DFT results

- Sc3Te2Se2 [C2/m], (001) surface: the study of adsorption in BEEF-vdW (on RPBE's structures) standard deviation of the oxygen adsorption energy over the BEEF-vdW ensemble 0.53 eV
- YAl2 (yttrium dialuminide) [I41/amd, no. 141], (105)-oriented surface, slab: large: the study of adsorption in BEEF-vdW (on RPBE's structures) standard deviation of the oxygen adsorption energy over the BEEF-vdW ensemble 0.41 eV
- (0001)-oriented Be3Ta surface [R-3m, no. 166]: the study of adsorption in BEEF-vdW (on RPBE's structures) standard deviation of the oxygen adsorption energy over the BEEF-vdW ensemble 0.46 eV
- (110)-oriented SnAlCo2 surface [Fm-3m, no. 225]: the study of adsorption in BEEF-vdW (on RPBE's structures) standard deviation of the oxygen adsorption energy over the BEEF-vdW ensemble 0.31 eV
- LaSb [P4/mmm], (112) surface: the study of adsorption in BEEF-vdW (on RPBE's structures) standard deviation of the oxygen adsorption energy over the BEEF-vdW ensemble 0.53 eV
- (210)-oriented PtZrGe surface [Pnma, no. 62]: the study of adsorption in BEEF-vdW (on RPBE's structures) standard deviation of the oxygen adsorption energy over the BEEF-vdW ensemble 0.22 eV, Bayesian error estimate for the OOH adsorption energy (BEEF-vdW) 0.33 eV, σ_BEEF-vdW(ΔE_ads(O) − ΔE_ads(OOH)) 0.24 eV
- (110)-oriented Ga4Co5Mn surface [P4/mmm, no. 123]: the study of adsorption in BEEF-vdW (on RPBE's structures) standard deviation of the oxygen adsorption energy over the BEEF-vdW ensemble 0.23 eV
- (110)-oriented Mo2ZnO4 surface [Ima2, no. 46]: the study of adsorption in BEEF-vdW (on RPBE's structures) standard deviation of the oxygen adsorption energy over the BEEF-vdW ensemble 0.22 eV, standard deviation of the nitrogen adsorption energy over the BEEF-vdW ensemble 0.25 eV, BEEF-vdW ensemble uncertainty in the adsorption energy difference between N and O 0.19 eV
- (131)-oriented RhCo2Mn3As3 surface [Amm2, no. 38]: the study of adsorption in BEEF-vdW (on RPBE's structures) standard deviation of the oxygen adsorption energy over the BEEF-vdW ensemble 0.28 eV, standard deviation of the nitrogen adsorption energy over the BEEF-vdW ensemble 0.30 eV, BEEF-vdW ensemble uncertainty in the adsorption energy difference between N and O 0.19 eV
- (103)-oriented Mn2LaSi2 surface [I4/mmm, no. 139], slab: large: the study of adsorption in BEEF-vdW (on RPBE's structures) standard deviation of the oxygen adsorption energy over the BEEF-vdW ensemble 0.33 eV
- (211)-oriented Pd4CaSi2 surface [P42/mnm, no. 136], slab: large: the study of adsorption in BEEF-vdW (on RPBE's structures) standard deviation of the oxygen adsorption energy over the BEEF-vdW ensemble 0.30 eV
- HfTa4C5 [I4/m], (001) surface, slab: large: the study of adsorption in BEEF-vdW (on RPBE's structures) standard deviation of the oxygen adsorption energy over the BEEF-vdW ensemble 0.44 eV
- (111)-oriented τ-boride Co21Ti2B6 surface: the study of adsorption in BEEF-vdW (on RPBE's structures) standard deviation of the oxygen adsorption energy over the BEEF-vdW ensemble 0.21 eV
- TaPd2 [Immm], (001) surface: the study of adsorption in BEEF-vdW (on RPBE's structures) standard deviation of the oxygen adsorption energy over the BEEF-vdW ensemble 0.20 eV
- (0001)-oriented Al2ScB6 surface [P6/mmm, no. 191], slab: large: the study of adsorption in BEEF-vdW (on RPBE's structures) standard deviation of the oxygen adsorption energy over the BEEF-vdW ensemble 0.37 eV
- TcIr3 [P63/mmc], (0001) surface: the study of adsorption in BEEF-vdW (on RPBE's structures) standard deviation of the oxygen adsorption energy over the BEEF-vdW ensemble 0.32 eV, Bayesian error estimate for the CO adsorption energy (BEEF-vdW) 0.12 eV, σ_BEEF-vdW(ΔE_ads(O) − ΔE_ads(CO)) 0.40 eV
- (001)-oriented Sc4Si2N surface [I4/mmm, no. 139]: the study of adsorption in BEEF-vdW (on RPBE's structures) standard deviation of the oxygen adsorption energy over the BEEF-vdW ensemble 0.53 eV
- (100)-oriented Zr8N5 surface [P-4m2, no. 115]: the study of adsorption in BEEF-vdW (on RPBE's structures) standard deviation of the oxygen adsorption energy over the BEEF-vdW ensemble 0.41 eV
- LaNi [Cmcm], (010) surface: the study of adsorption in BEEF-vdW (on RPBE's structures) standard deviation of the oxygen adsorption energy over the BEEF-vdW ensemble 0.33 eV
- (10-12)-oriented MgZn2-type Os2Zr surface: the study of adsorption in BEEF-vdW (on RPBE's structures) standard deviation of the oxygen adsorption energy over the BEEF-vdW ensemble 0.31 eV, standard deviation of the nitrogen adsorption energy over the BEEF-vdW ensemble 0.35 eV, BEEF-vdW ensemble uncertainty in the adsorption energy difference between N and O 0.30 eV
- Co3P (tricobalt phosphide) [I-4, no. 82], (110)-oriented surface: the study of adsorption in BEEF-vdW (on RPBE's structures) standard deviation of the oxygen adsorption energy over the BEEF-vdW ensemble 0.17 eV
- Pt5Ge2 [C2/c], (100) surface: the study of adsorption in BEEF-vdW (on RPBE's structures) standard deviation of the oxygen adsorption energy over the BEEF-vdW ensemble 0.41 eV, Bayesian error estimate for the CO adsorption energy (BEEF-vdW) 0.15 eV, σ_BEEF-vdW(ΔE_ads(O) − ΔE_ads(CO)) 0.49 eV
- YZrSn [P4/nmm], (001) surface, slab: large: the study of adsorption in BEEF-vdW (on RPBE's structures) standard deviation of the oxygen adsorption energy over the BEEF-vdW ensemble 0.34 eV
- (11-21)-oriented FeMnAs surface [P-62m, no. 189]: the study of adsorption in BEEF-vdW (on RPBE's structures) standard deviation of the oxygen adsorption energy over the BEEF-vdW ensemble 0.27 eV